DFT results

interstitial O at the (11-21)[1-100] symmetric tilt grain boundary in hcp Ti, one O atom per 0.25 nm² of GB area, tension normal to the GB at 0 K, lateral lattice parameters fixed, 36-site bicrystal, minimum width 5.1 Å, GB spacing 13 Å, strain relative to the length of the clean bicrystal by DFT (r2SCAN) (remark: a lower structure of the boundary may exist; the cell's two boundaries interact; the boundary hardly binds this guest, so it's unlikely to reach this coverage) -> d(Ti–Ti) of the most-stretched pair at ε = 0% 2.88 angstrom, largest interstitial hole radius at 0% strain, measured to the nearest atom centre 2.0 angstrom